Crystal, System, Method, Remark, Result
amorphous In-Ga-Zn-O (In:Ga:Zn = 3:1:2), "O atom (bonded to 2 Ga and 2 Zn; 3.58 Å from the defect) at interstitial H (charge +1; as a hydroxyl; nearest metals Zn at 2.5 Å, In at 2.7 Å, Ga at 2.8 Å, Ga at 3.0 Å and In at 3.1 Å)", LAK on r²SCAN geometries, such values missed their lab check; a learned potential made the glass; the structure isn't a minimum in HSE06, NQCC C_Q for ¹⁷O 3.03 MHz
wurtzite Al₀.₆₇Sc₀.₃₃N doped with 8.33% Y on the cation sites, "fully relaxed, single Al₂₈Sc₁₆Y₄N₄₈ SQS, single domain", PBEsol, not checked against measurements, "stress-form piezoelectric constant (e33) 2.79 C/m2; stress-form piezoelectric constant (e31) -0.77 C/m2; stress-form piezoelectric constant (e15) -0.27 C/m2; e31,f -2.90 C/m2"
non-crystalline Ta₂O₅ with 4.7 surface OH groups per square nanometer, "reaction C4H9S* → C4H8 + S* + H* at a full inhibitor layer of butanethiol (bound by BuSH + OH* → C4H9S* + H2O; 3.1 per nm²), 1.27 nm² surface unit cell", transition-state theory on r²SCAN+rVV10, this method missed its lab check on layers' densities and losses; one patch of a glass that a learned potential made; the slab has a lower form, "lg(r_net / s⁻¹) per site, competing pathways excluded, T = 150 °C -8.2; lg(r_net / s⁻¹) per site, competing pathways excluded, T = 250 °C -4.2; lg(r_net / s⁻¹) per site, competing pathways excluded, T = 350 °C -1.4; lg(r_net / s⁻¹) per site, competing pathways excluded, T = 450 °C 0.6"
wurtzite GaN with 8.33% Ca and 8.33% Ge on the cation sublattice, "0 GPa, Ga₄₀Ca₄Ge₄N₄₈ quasirandom supercell, single configuration", r2SCAN, not checked against measurements, lattice constant a 3.226 Å; c 5.243 Å